Simulation summary

At the r2SCAN+rVV10 level, tetragonal RbN3(100) covered by orthorhombic TiSi(001) shows a closest atomic contact across the interface of 2.12 Å and an interfacial dipole shift of 1.37 eV.
At the r2SCAN+rVV10 with HSE06 band edges level, a cubic MgPd(110)/hexagonal MoS2(0001) Schottky contact (remark: this method failed a lab check: a barrier's change between two metals on one substrate) shows an E_c − E_F at the interface of 0.53 eV and an E_F − E_v at the interface of 0.92 eV.
According to r2SCAN with HSE06 band edges, crystalline AuNb on a-ZrO2 (remark: a learned potential made the glass; doubtful) has an E_F − E_v at the interface of 3.91 eV.
According to r2SCAN+rVV10, single-layer MoTe2 covered by tetragonal HfO2(101) (remark: it rests on a soft mode; an idealized interface; this method failed its lab check) has an ion-relaxed inverse interfacial capacitance C_i⁻¹ of 4.9 m²/F and an additional equivalent oxide thickness (EOT) including ionic relaxation of 1.7 Å.
According to r2SCAN+rVV10, P42/mnm IrO2(110) on I-4 ZnIn2Te4(100) (remark: this method failed a lab check: work of separation) has a work of separation W_sep of 1.38 J/m².
According to HSE06 + SOC, the junction between Ga0.75Al0.25P and Al0.875In0.125P, (001) orientation, at the in-plane lattice constant of Ga0.75Al0.25P has a conduction-band offset (Al0.875In0.125P minus Ga0.75Al0.25P) of -0.404 eV, a valence-band offset (Ga0.75Al0.25P minus Al0.875In0.125P) of 0.270 eV, a calculated E_g(Ga0.75Al0.25P) of 2.239 eV and a calculated E_g(Al0.875In0.125P) of 2.105 eV.
According to r2SCAN+rVV10, hexagonal Al5C3N(0001) covered by trigonal Se(10-10) has a work of separation W_sep of 0.38 J/m², a closest atomic contact across the interface of 2.69 Å and an interfacial dipole shift of 0.22 eV.
At the r2SCAN+rVV10 level, Pb(001) on Pt-ended PtCoO2(0001) (delafossite structure) shows an interfacial spacing d of 2.22 Å.
According to HSE06, Cu_i at the In0.5Ga0.5P/GaAs(001) heterointerface (1.56×10¹⁴ atoms/cm²) has a ΔE (main interface site → interstitial site in bulk GaAs) of 0.08 eV, an energy difference, interfacial interstitial minus principal interface site of -0.04 eV and a ΔE (main interface site → interstitial site in bulk In0.5Ga0.5P) of -0.07 eV.
According to HSE06 + SOC, the junction between Ge0.71875Si0.28125 and Ge0.59375Si0.40625, (001) orientation, at the in-plane lattice constant of Ge0.59375Si0.40625 has a conduction-band offset (Ge0.59375Si0.40625 minus Ge0.71875Si0.28125) of -0.095 eV, a valence-band offset (Ge0.71875Si0.28125 minus Ge0.59375Si0.40625) of 0.130 eV, a calculated E_g(Ge0.71875Si0.28125) of 0.912 eV and a calculated E_g(Ge0.59375Si0.40625) of 0.948 eV.
According to r2SCAN, crystalline PtRh on amorphous Al2O3 with 7 O/nm² between them (remark: a learned potential made the glass) has an electrode work function (WF) after interface cleavage of 6.336 eV and a work of separation with slabs frozen at the interface geometry of 1.537 J/m².
According to r2SCAN with HSE06 band edges, crystalline MoN on a-HfSiO4, with 7 interfacial O atoms per nm² (remark: a learned potential made the glass; doubtful) has an E_F − E_v at the interface of 2.995 eV.
According to r2SCAN, VRh on AlN(000-1) has a specific interfacial energy of 1.93 J/m².
According to r2SCAN, the YRh2/AlN(0001) metal-semiconductor junction has a specific interfacial energy of 1.62 J/m².
At the r2SCAN level, MoTa on a-ZrO2 (remark: a learned potential made the glass; this method failed a lab check: effective work function on HfO₂) shows an eWF of 3.946 eV.
At the r2SCAN with HSE06 band edges level, the HfSn/InAs(110) metal-semiconductor junction (remark: this method failed its lab check) shows an E_c − E_F at the interface of -0.57 eV and an E_F − E_v at the interface of 0.82 eV.